a free-standing (110) film of 4 cation layers cut from non-polar orthorhombic (Pbcn) Hf0.5Zr0.5O2, indexed on a 5.0 × 5.7 × 5.2 Å cell, Hf and Zr in alternate planes, with 2 H2O taken up on each face per 39 Å² cell; r2SCAN+rVV10 (remark: not checked against measurements; sensitive to the arrangement of H); magnitude of the vacuum-level offset between the two faces 0.00 eV; change in ionization potential relative to the bare film (from the bulk VBM, averaged over both surfaces) 0.49 eV